Simulation summary

Calculations on RaFe$_{2}$AmO$_{5}$ (space group P4/nmm) with HSE06 hybrid DFT yield a theoretical electronic band gap of 1.44 eV. Calculations on NaV2O4 (space group Pmmn) with HSE06 hybrid DFT yield a theoretical electronic band gap of 1.46 eV. Calculations on InSn$_{3}$I$_{8}$ (space group R-3m) with HSE06 hybrid DFT yield a theoretical electronic band gap of 0.34 eV. With r2SCAN meta-GGA, we obtain for SrCu4S3 (space group Cmcm) a theoretical electronic band gap of 0.19 eV. With HSE06 hybrid DFT, we obtain for Rb2AgAu3I8 (space group C2/c) a theoretical electronic band gap of 1.15 eV. With HSE06 hybrid DFT, we obtain for C$_{10}$H$_{17}$N$_{3}$O$_{4}$ (space group P2$_{1}$) a theoretical electronic band gap of 6.19 eV. Calculations on Na4CuAgP2 (space group C2/m) with HSE06 hybrid DFT yield a theoretical electronic band gap of 1.35 eV. Calculations on CsRbAg$_{2}$Br$_{4}$ (space group P4/mmm) with HSE06 hybrid DFT yield a theoretical electronic band gap of 1.31 eV.